Computed values

Formula; Space group; Theory; Result
(100) As4Si3 surface; I-42m; r2SCAN+rVV10; surface formation energy 0.94 J m-2
Ta4OsSi3; I4/mcm; r²SCAN; heat of formation -0.58 eV/atom
inverse perovskite H3LiSr; -; DD-RSH-CAM with spin-orbit coupling; computed Eg 3.58 eV
PtSiTi; F-43m; HSE; computed Eg 1.67 eV
(110) cubic perovskite NbO3Sr surface; -; r²SCAN; workfunction 2.86 eV
In2N8Ti9; R-3m; GGA-PBEsol; "ρ_calc 6.17 g/cc; ΔE vs. competing phases 46 meV per atom; total density of states (TDOS) at EF 0.52 per eV per atom"
olivine-type Br4Li2Zn; -; r2SCAN+rVV10; "pressure coefficient of the mean refractive index 38.64 10⁻³ per GPa; maximum stress-optic coefficient 10.8 per TPa; highest AO figure of merit for longitudinal acoustic waves 33.67 10⁻¹⁵ s³/kg; maximum n⁷p²/(ρv) for Brillouin scattering 339.4 10⁻⁹ m² s/kg"
As5CaCo4GeNaTi2W2; Pm; r²SCAN; mean atomic volume 17.3 Å^3/atom